Computed values

the reaction dmbd* → CH3C(CH)C(CH2)CH3* + H* on Al/Ru-terminated RuAl(110) (dmbd: 2,3-dimethylbutadiene) was studied in rev-vdW-DF2 (remark: this method missed its lab check), where its reaction barrier measured from the adsorbed reactant equals 0.45 eV and its Ea,app (from the gas-phase reactant) equals -1.82 eV.